First-principles data

| crystal | system | theory | remark | result |
|---|---|---|---|---|
| bare NiAl(110) surface | surface Ni atom (bonded to 6 Al and 4 Ni, and to I of the adsorbate; 0.2 Å below the adsorbate-free surface's top heavy atom; one of 3 alike) beside reacted TiI4 (split into I3Ti (on Ni) and I (on Al and Ni)), coverage 1.08 per nm² | PBEsol ΔSCF on r2SCAN+rVV10 geometries | its lab check passed, but had no case like this; other products may be lower | core-level Ni 2p3/2 binding energy (from the Fermi level, calibrated to one measured line) 852.63 eV; core-level Ni 2p3/2 binding-energy shift (relative to the substrate's own line) -0.25 eV |
| clean NiSi(010) (Pnma setting, b the shortest axis) | surface Ni atom (bonded to 5 Si, and to In of the adsorbate; 0.1 Å below the adsorbate-free surface's top heavy atom) beside intact adsorbed InMe3, coverage 0.89 per nm² | RPBE ΔSCF on r2SCAN+rVV10 geometries | its lab check passed, but had no case like this; the thin slab distorts; the surface is metastable, as it has a lower form; partly dissociated, with a bond stretched by over 18%; its calibration, in a metal, may not carry over; at best metastable, as a reacted form is lower | core-level Ni 2p3/2 binding energy (from the Fermi level, calibrated to one measured line) 853.13 eV |